{"formula": "the gas-phase abstraction Ta(CH3O)5 + CH3 → Ta(CH3O)4(HCHO) + CH4", "xc": "PW6B95-D3(BJ)//ωB97X-D3(BJ)", "remark": "the same calculation in ωB97M-V missed its lab check on activation energies", "H(TS) − H(separated reactants) at 298 K on the doublet (S = 1/2) surface [kJ/mol]": 26.6}
{"formula": "amorphous Ga-Zn-O with Ga:Zn = 5:1", "case": "Ga atom (bonded to 4 O; 1.74 Å from the defect) at an O vacancy holding two H (charge 0; as two H on metals; the missing O was bonded to 3 Ga; nearest metals Ga at 1.7 Å, Ga at 1.9 Å, Ga at 2.0 Å, Ga at 3.2 Å and Zn at 3.2 Å)", "xc": "LAK on r²SCAN geometries", "remark": "such values missed their lab check; a learned potential made the glass; includes a lasting rearrangement of the glass", "C_Q(⁷¹Ga) [MHz]": 15.7}
{"formula": "In-Ga-Zn oxide (amorphous, 2:1:3 metal atomic ratio)", "case": "Zn atom (bonded to 4 O; 3.66 Å from the defect) at an O vacancy holding one H (charge +1; as H on metal; the missing O was bonded to 3 In and 1 Zn; nearest metals In at 2.0 Å, Zn at 2.3 Å, In at 2.4 Å, In at 2.5 Å and Zn at 2.8 Å)", "xc": "HSE06 on r²SCAN geometries", "remark": "such values missed their lab check; a learned potential made the glass", "nuclear quadrupole coupling constant C_Q of ⁶⁷Zn [MHz]": -18.5}
{"formula": "interstitial H in the near-interface region of the SiO2/GaN(1-100) system", "case": "1.3 Å into GaN off interface 2, relaxed to 1 N bond(s) at charge +1 and to 3 Ga bond(s) at charge -1", "xc": "r²SCAN", "remark": "one site in one model; one charge is only metastable; the H stays a proton, with its electrons on the stack's own atoms; the same calculation in HSE06 missed its lab check", "energy of the +1/0 transition level relative to the valence-band edge of GaN [eV]": 2.45}
{"formula": "arsenic-doped P6₃mc ZnO with 1.39% substitution on the zinc sublattice (5.9×10²⁰ dopant atoms/cm³)", "case": "periodic array of neutral dopants, at the undoped r2SCAN lattice, site symmetry m", "xc": "r²SCAN", "remark": "not checked against measurements; another form is close in energy, and other methods may prefer it", "average bond length around As [angstrom]": 2.041, "shortest As nearest-neighbor distance [angstrom]": 1.843, "length of the longest bond between arsenic and its nearest neighbours [angstrom]": 2.625, "off-centre displacement of arsenic [angstrom]": 0.08, "average first-shell distance around the replaced atom in the undoped lattice [angstrom]": 1.973, "average linear lattice strain if the cell were allowed to relax [%]": 0.163}
{"formula": "amorphous InGaZnO4 with 6.9 OH per nm²", "case": "band of the In-O stretch of OH bonded to Ga and In (mixed with the Ga-O stretch of OH bonded to Ga and In; one mode per cell) at the reacting site before the step O-H* + O-AlMe2* → (O)2AlMe* + CH4 (earlier: AlMe3 monomer binds at O-H and loses Me as CH4), 1.2 nm² cell", "xc": "r²SCAN+rVV10", "remark": "not checked against measurements; one small patch, and a learned potential made the glass; noisy force constants; less sure, as it couples to atoms that were held", "surface-normal component of the infrared intensity per cell [km/mol]": 1.5}
{"formula": "SiH3Cl(ads) → SiH3(ads) + Cl(ads) on C54 TiSi2(111) (Si termination, N(CH3)2 precoverage 3.7 nm⁻²)", "case": "1.36 nm² of surface per periodic cell", "xc": "r²SCAN+rVV10//rev-vdW-DF2", "remark": "the same calculation in rev-vdW-DF2 missed its lab check on clean surfaces' barriers; an adsorbed state may be short-lived; it may split as it lands; the layer rearranges into a higher form than its reference, and a lower one may exist", "energy barrier for the surface reaction from the adsorbed initial state [eV]": 0.79}
{"formula": "single Au adatom at a densely packed step edge of Pt(100)", "xc": "transition-state theory on r²SCAN+rVV10", "remark": "this method missed its lab check on barriers; the program warned about an electronic state; the prefactor is assumed, and may be tenfold off", "interlayer mass-transport rate per path, exchange mechanism, downward, at 25 °C [s⁻¹]": 3.7e-09, "interlayer mass-transport rate per path, exchange mechanism, downward, at 100 °C [s⁻¹]": 5.4e-05, "interlayer mass-transport rate per path, exchange mechanism, downward, at 250 °C [s⁻¹]": 3.0, "interlayer mass-transport rate per path, exchange mechanism, downward, at 400 °C [s⁻¹]": 1300}
{"formula": "monoclinic ZrO2", "case": "Ga–Nb defect pair (Ga_Zr–Nb_Zr), charge -1, spin 1/2, about C1 symmetry, nucleus: Zr with 7 O at 2.06 to 2.27 Å, 3.43 Å from the atom with the most spin", "xc": "r²SCAN on HSE06 geometries", "remark": "hardly checked against measurements for such a metal; the isotropic part lacks core polarization; in a test radical the isotropic part was over 25% off the all-electron value", "⁹¹Zr anisotropic hyperfine coupling constant b (A∥ = a + 2b) [MHz]": 0.61}
{"formula": "(2×1)-reconstructed Si(100) surface with each dimer capped by one OH and one H and all OH on the same side of the row", "case": "band of the antisymmetric deformation of CH3 bonded to N (mixed with the antisymmetric deformation of CH3 bonded to C; the lower in wavenumber of 2 such; 3 modes per cell) at the reacting site after the step O-H* + Hf(NEtMe)4 → O-Hf(NEtMe)3* + HNEtMe, cell covering 1.2 square nanometres", "xc": "GGA-PBEsol", "remark": "not checked against measurements; the product may have lower forms", "surface-normal component of the infrared intensity per cell [km/mol]": 6.3}
{"formula": "NiSi2", "sg": "No. 225", "case": "one O atom captured by the Ni monovacancy, nearest neighbors of O: 2 Si", "xc": "RPBE on rescaled r²SCAN geometries", "remark": "not checked against measurements", "vacancy trapping energy of interstitial oxygen neglecting zero-point energy (positive when trapping is favorable) [eV]": 0.98, "vacancy trap binding energy for the oxygen interstitial (attraction positive, r2SCAN ZPVE included) [eV]": 0.99}
{"formula": "gas-phase abstraction Mo((CH3)3CN)2Cl2 + H → Mo((CH3)3CN)2Cl + HCl", "xc": "ωB97M-V//ωB97X-D3(BJ)", "remark": "this method missed its lab check on activation energies", "H(TS) − H(separated reactants) at 298 K on the doublet (S = 1/2) surface [kJ/mol]": -13.6}
{"formula": "Ru(0001) with one hcp-bound O atom per four top-layer Ru atoms (2×2 periodicity)", "case": "C atom (in C7H9; bonded to H and 2 C, and to Ru of the surface; C-C 1.46 Å, C-surface Ru 2.15 Å) of the adsorbed product of the step Ru(EtCp)2 → Ru(EtCp)* + EtCp*, at a coverage of 0.99/nm²", "xc": "PBEsol ΔSCF on r²SCAN+rVV10 geometries", "remark": "not checked against measurements; the product may have lower forms", "core-level C 1s binding-energy shift (relative to C bonded to H, 2 C and Ru in gaseous Ru(EtCp)2, the lower in binding energy of 2 such, after adding the adsorbate-free surface's work function) [eV]": -0.79}
{"formula": "the gas-phase dissociation VCl3(OSiMe3) → VCl2(OSiMe3) + Cl", "xc": "B2GP-PLYP-D3(BJ)//ωB97X-D3(BJ)", "remark": "not checked against measurements", "bond dissociation energy (BDE) at 0 K [eV]": 3.41}
{"formula": "slab of Ge(110) whose top-layer atoms are each capped with one H", "case": "etch step (*Ge)(*GeH)2GeH + HCl(g) → (*GeH)2GeHCl + *GeH (HCl breaking the Ge-Ge back bond), computational cell spanning 1.36 nm² in the surface plane", "xc": "RPBE//r²SCAN+rVV10", "remark": "not checked against measurements", "ΔE_ads prior to reaction (< 0 when bound) [eV]": 0.05, "relative energy of the product (separated reactants = 0) [eV]": 0.25}
{"formula": "Ir", "sg": "Fm-3m", "case": "randomly placed Ti atoms on Ir sites, 2.9 per 100 lattice sites", "xc": "GGA-PBEsol", "N(E_F) [states/(eV atom)]": 0.88}